Th2Hg3Sn3 (Pmmm)
functional: DFT (r2SCAN)
E_form: -0.4 eV per atom

Y2IrGe2 (C2/m)
functional: DFT (r2SCAN)
E_form: -1.0 eV per atom

CmPO4 (P2_1/c)
functional: DFT (r2SCAN)
E_form: -3.2 eV per atom

Ni5AuTe8 (F-43m)
functional: DFT (r2SCAN)
E_form: -0.2 eV per atom

MnIr6Ga5 (Immm)
functional: DFT (r2SCAN)
E_form: -0.5 eV per atom

Tl2PaU2S6 (C2/m)
functional: r²SCAN+rVV10
E_form: -1.5 eV per atom

CaAu4Sn5 (Immm)
functional: DFT (r2SCAN)
E_form: -0.3 eV per atom

VS4At (P-1)
functional: r²SCAN+rVV10
E_form: -0.5 eV per atom

Sc6C2NS2 (C2/m)
functional: DFT (r2SCAN)
E_form: -1.5 eV per atom

Sc8As3Te4S (R-3m)
functional: DFT (r2SCAN)
E_form: -1.6 eV per atom

Fe6ZnP4 (Amm2)
functional: DFT (r2SCAN)
E_form: -0.3 eV per atom

Pd14PtZn (Amm2)
functional: DFT (r2SCAN)
E_form: -0.1 eV per atom

alpha-YSF (P4/nmm)
functional: DFT (r2SCAN)
E_form: -3.3 eV per atom

SrAu2Bi3 (C2/m)
functional: r²SCAN+rVV10
E_form: -0.3 eV per atom

Y8GeBi3Te4 (R-3m)
functional: r²SCAN+rVV10
E_form: -1.4 eV per atom

Rb2GeF6 (P63mc)
functional: DFT (r2SCAN)
E_form: -3.0 eV per atom